First-principles data

[r2SCAN on r2SCAN+rVV10 geometries] clean Ru(0001) surface, surface Ru atom (bonded to H and 9 Ru; level with the adsorbate-free surface's top heavy atom; one of 2 alike) beside reacted SiH2(NEt2)2 (split into C8H20N2Si (on Ru) and 2 × H (on Ru)), coverage 0.63 × 10¹⁴ cm⁻² (remark: other products may be lower): ground-state q_Bader(Ru) = 0.02 e, QTAIM charge of Ru in the presence of the core hole, including the hole's charge = -0.26 e
[r2SCAN on r2SCAN+rVV10 geometries] bare RuAl(110) surface, surface Ru atom (bonded to 6 Al and 4 Ru, and to W of the adsorbate; 0.1 Å above the adsorbate-free surface's top heavy atom) beside reacted WF6 (split into F4W (on Al and Ru) and 2 × F (on Al and Ru)), coverage 1.00 × 10¹⁴ cm⁻² (remark: other products may be lower): ground-state q_Bader(Ru) = -1.87 e, QTAIM charge of Ru in the presence of the core hole, including the hole's charge = -1.84 e